Calculated properties

At the PBEsol on rescaled r²SCAN geometries level, cleavage along a (0001) plane doped with Mg at Ru sites in hexagonal Ru in P63/mmc, no. 194 (Γ_Mg = 3.95 nm⁻² (1 per 4 primitive 2D cells), cell charge q = 0, cleaved between atomic planes spaced by 2.13 Å) (remark: the same calculation in r2SCAN missed its lab check) shows a relaxed ΔW_sep per Mg atom (bulk-to-surface E_seg, negative if embrittling) of -1.66 eV and a relative change in relaxed cleavage energy compared with the pristine crystal of -17.3 %.